First-principles data

DFT-HSE06 gives LuInTe2 (Cm) a volume of 33.6 A^3/atom.
DFT-PBEsol predicts that H2 Np1 (Fm-3m) (remark: not the ground state) has a volume of 11.4 A^3/atom.
optPBE-vdW gives Cd1 Cl6 Rb1 Sb1 (P312) a volume of 32.5 A^3/atom.
DFT-r2SCAN predicts that CuCoTiSe4 (Imma) has a volume of 19.4 A^3/atom.
DFT-r2SCAN predicts that Pt1 Rh8 (I4/mmm) has a volume of 13.9 A^3/atom.
DFT-r2SCAN gives Cu3 Pt1 Zn1 (C2/m) a volume of 12.7 A^3/atom.
DFT-r2SCAN predicts that Br3 Hg1 Rb1 (C2/m) has a volume of 37.2 A^3/atom.
EAM (force field) gives Co5Cu2 (C2/m) a volume of 11.3 A^3/atom.
MACE-MPA-0 (machine-learned potential) predicts that HfZrO (P2/m) has a volume of 15.7 A^3/atom.
r²SCAN+D3(BJ) predicts that ordered Hf0.5Ti0.5Te3 (P1) has a volume of 28.1 A^3/atom.
DFT-HSE06 gives C1 Mn3 Sn1 (Cmcm) (remark: doubtful: it relaxed to a cell whose proportions differ from the given one's by over 8%) a volume of 16.1 A^3/atom.
DFT-HSE06 gives Ba2Mg2AsPH2 (P31m) a volume of 21.7 A^3/atom.